DFT results

formula & system & method & remark & result \\
\hline
Ru(0001), with a full layer of H in fcc hollows & reaction HfCp(NMe2)3 → Hf(C5H5)(NMe2)2* + NMe2* (HfCp(NMe2)3 = (cyclopentadienyl)tris(dimethylamido)hafnium), 1.01 nm² cell & rev-vdW-DF2//r²SCAN+rVV10 & not checked against measurements & reaction energy (from the separated reactants to the adsorbed products) 0.06 eV \\
pristine Cu(100) & reaction Ru(tmm)(CO)3 → Ru(tmm)(CO)2* + CO* (Ru(tmm)(CO)3 = tricarbonyl(trimethylenemethane)ruthenium) at a full inhibitor layer of butanethiol (bound by BuSH → C4H9S* + ½ H2; 5.9 per nm²), less one molecule per cell,, 1.01 nm² cell & optB88-vdW//r²SCAN+rVV10 & not checked against measurements; a product has no bond to the surface, and might desorb; the reference layer relaxed to a lower form & reaction energy (from the separated reactants to the adsorbed products) 1.12 eV \\
aminated m-HfO$_{2}$(001) with 3.8 bridging NH$_{2}$/nm² and 3.8 bridging OH/nm² & reaction O-H* + MoOCl4 → O-MoOCl3* + HCl, 1.06 nm² cell & optB88-vdW//r²SCAN+rVV10 & not checked against measurements; the slab has a lower form & reaction energy (from the separated reactants to the separated products) -0.31 eV \\
bare TiN(100) surface & reaction [C2H5S2]* + Ru(tmm)(CO)3 → [C2H5S2]Ru(tmm)(CO)2* + CO (Ru(tmm)(CO)3 = tricarbonyl(trimethylenemethane)ruthenium) at a full inhibitor layer of 1,2-ethanedithiol (bound by ethanedithiol → C2H5S2* + ½ H2; 3.4 per nm²), 1.78 nm² cell & rev-vdW-DF2//r²SCAN+rVV10 & not checked against measurements; its electronic state is in doubt; the reference layer relaxed to a lower form & reaction energy (from the separated reactants to the adsorbed products) 0.60 eV; reaction energy (from the separated reactants to the separated products) 0.68 eV \\
a-SiO$_{2}$ slab with 4.1 surface OH per nm² & reaction O-H* + Ir(MeCp)(chd) → O-Ir(MeCp)(chd·H)* (Ir(MeCp)(chd) = (1,3-cyclohexadiene)(methylcyclopentadienyl)iridium), 1.45 nm² cell & rev-vdW-DF2//r²SCAN+rVV10 & not checked against measurements; one patch of a glass that a learned potential made; the slab has a lower form & reaction energy (from the separated reactants to the adsorbed products) -0.93 eV \\
a-Al$_{2}$O$_{3}$ slab with 7.2 surface OH per nm² & reaction O-H* + MoO2Cl2 → O-MoO2Cl* + HCl at a full inhibitor layer of pinacolborane (bound by HBpin + H* → BC6H12O2* + H2; 2.7 per nm²), less one molecule per cell,, 1.11 nm² cell & r²SCAN+rVV10 & not checked against measurements; one patch of a glass that a learned potential made; other bonds change too; the slab has a lower form & reaction energy (from the separated reactants to the adsorbed products) -1.59 eV; reaction energy (from the separated reactants to the separated products) -0.76 eV \\
(0001) surface of β-Si$_{3}$N$_{4}$ bearing 6.0 Si-H bonds and 6.0 NH groups per square nanometer & reaction N-H* + Ru(dmbd)(CO)3 → N-Ru(CO)3(dmbd·H)* (Ru(dmbd)(CO)3 = tricarbonyl(2,3-dimethylbutadiene)ruthenium), 1.50 nm² cell & ωB97M-V//r²SCAN+rVV10 & not checked against measurements & reaction energy (from the separated reactants to the adsorbed products, with the surface annealed) 0.38 eV \\
Si(100)-(2×1), with one OH and one H on each dimer, and every OH on the same side of the row & reaction O-H* + MoCl5 → O-MoCl4* + HCl, 1.18 nm² cell & optB88-vdW//r²SCAN+rVV10 & not checked against measurements; other bonds change too & reaction energy (from the separated reactants to the adsorbed products) -1.17 eV; reaction energy (from the separated reactants to the separated products) -0.82 eV; desorption energy of the gaseous product 0.35 eV \\
bare NiAl(110) surface & reaction Hf(NEtMe)4 → Hf(NEtMe)3* + NEtMe* (Hf(NEtMe)4 = tetrakis(ethylmethylamido)hafnium), 0.92 nm² cell & RPBE//r²SCAN+rVV10 & not checked against measurements & reaction energy (from the separated reactants to the adsorbed products) 1.62 eV \\
hydroxylated monoclinic ZrO2(-111), with 4.5 bridging OH per nm² & reaction Ru(tmm)(CO)3 → Ru(tmm)(CO)2* + CO (Ru(tmm)(CO)3 = tricarbonyl(trimethylenemethane)ruthenium) at a full inhibitor layer of ethanol (bound by EtOH + OH* → C2H5O* + H2O; 4.5 per nm²), less one molecule per cell,, 1.33 nm² cell & ωB97M-V//r²SCAN+rVV10 & not checked against measurements; a spectator ligand has slipped on or left its metal & reaction energy (from the separated reactants to the separated products) 1.40 eV \\
model Ru native oxide: disordered RuO$_{2}$ overlayer on Ru(0001), 3.8 OH per nm² & reaction Ru(EtCp)2 → Ru(EtCp)* + EtCp* (Ru(EtCp)2 = bis(ethylcyclopentadienyl)ruthenium), 1.57 nm² cell & RPBE//r²SCAN+rVV10 & not checked against measurements; its electronic state is in doubt; one patch of a glass that a learned potential made & reaction energy (from the separated reactants to the adsorbed products) 3.38 eV \\
amorphous MoO$_{3}$ surface bearing 4.1 OH groups per square nanometer, a model of the native oxide on Mo metal & reaction O-H* + Hf(MeCp)2Me2 → O-Hf(MeCp)Me2* + MeCpH (Hf(MeCp)2Me2 = dimethylbis(methylcyclopentadienyl)hafnium), 1.46 nm² cell & r²SCAN+rVV10 & not checked against measurements; one patch of a glass that a learned potential made & reaction energy (from the separated reactants to the separated products) -0.78 eV \\